{"compound": "Ca2Pd2In3 (110)", "space_group": "C2/m, #12", "system": "thickness t = 8.0 Å", "method": "DFT (PBEsol)", "computed electronic band gap [eV]": 0.00}
{"compound": "fergusonite yttrium niobate", "space_group": "C2/c, #15", "system": "point defect Cd_{Y}, site fraction 1/4", "method": "DFT-LDA", "remark": "doubtful: the moment doesn't fit the electron count, so bands are partly filled on this k-mesh", "total spin magnetic moment of the cell [Bohr magnetons]": 0.688, "maximum spin magnetic moment on a single atom [Bohr magnetons]": 0.037}
{"compound": "V2Fe5Pt", "space_group": "C222, #21", "method": "SCAN+rVV10", "remark": "doubtful", "near-Fermi-level density of states (DOS, window half-width ≈ 0.4 eV) [states/eV per atom]": 0.792, "spin polarization around the Fermi energy [%]": -58.45, "maximum spin magnetic moment on a single atom [Bohr magnetons]": 2.532}
{"compound": "WPt3", "space_group": "P63/mmc, #194", "system": "point defect Mo_{W}, site fraction 1/6", "method": "DFT (PBEsol)", "near-Fermi-level density of states (DOS, window half-width ≈ 0.4 eV) [states/eV per atom]": 0.643}
{"compound": "HgGa2Se2 (010)", "space_group": "C2/m, #12", "system": "thickness t = 5.6 Å", "method": "DFT (PBEsol)", "VBM depth below vacuum [eV]": 5.18}
{"compound": "inverse Heusler Mn2FeAl (110)", "space_group": "F-43m, #216", "system": "thickness t = 6.0 Å", "method": "DFT (PBEsol)", "remark": "doubtful", "mean NN distance [Å]": 2.381, "slab thickness d between the centres of the outermost atoms [Å]": 4.375, "shortest interatomic distance [Å]": 2.329}
{"compound": "BaNi3Zn2", "space_group": "P6/mmm, #191", "system": "point defect Ga_{Zn}, Ga doping level: 25%", "method": "WC+SOC", "near-Fermi-level density of states (DOS, window half-width ≈ 0.4 eV) [states/eV per atom]": 0.511}
{"compound": "triiron aluminide", "space_group": "Fm-3m, #225", "method": "HSE06 hybrid DFT", "near-Fermi-level density of states (DOS, window half-width ≈ 0.4 eV) [states/eV per atom]": 0.527, "spin polarization around the Fermi energy [%]": -57.41, "maximum spin magnetic moment on a single atom [Bohr magnetons]": 2.953, "experiment": "ordered moment 1.46 μB (for Fe, Fe II site, average)"}
{"compound": "ScCuOS (101)", "space_group": "P4/nmm, #129", "system": "thickness t = 6.6 Å", "method": "DFT (PBEsol)", "surface energy γ [J m⁻²]": 0.50}
{"compound": "Ti3Ni4", "space_group": "R-3", "system": "Hf substituting for Ni (14-fold site), 1 in 16", "method": "DFT (PBEsol)", "near-Fermi-level density of states (DOS, window half-width ≈ 0.4 eV) [states/eV per atom]": 1.099}
{"compound": "Na3Ba3Sb2Bi", "space_group": "P-62m, #189", "method": "r2SCAN meta-GGA", "directional harmonic mean hole mass ⟨1/mh*⟩⁻¹ [m0]": 0.283}
{"compound": "Ta2Mo3", "space_group": "R-3m, #166", "system": "point defect Ta_{Mo}^{0} (next to 4 Mo and 4 Ta), 35-atom supercell, Ta-rich conditions", "method": "HSE06 hybrid DFT", "remark": "doubtful: it includes the strain energy of another functional's geometry", "E_f [eV]": -0.36}
{"compound": "ytterbium orthovanadate (110)", "space_group": "I41/amd, #141", "system": "thickness t = 9.9 Å", "method": "r2SCAN meta-GGA", "remark": "doubtful: it includes the strain energy of another functional's geometry", "surface energy γ [J m⁻²]": 0.96}
{"compound": "LaPd4P2", "space_group": "P42/mnm, #136", "system": "point defect Pd_{i}^{0}, 28-atom supercell", "method": "DFT (PBEsol)", "near-Fermi-level density of states (DOS, window half-width ≈ 0.4 eV) [states/eV per atom]": 0.535}
{"compound": "lithium cyanide (010)", "space_group": "Pnma, #62", "system": "thickness t = 9.1 Å", "method": "LAK", "computed electronic band gap [eV]": 6.31}
{"compound": "La4Sb3Bi", "space_group": "I4/mmm, #139", "method": "DFT (PBEsol)", "cell volume per atom [A^3/atom]": 34.0}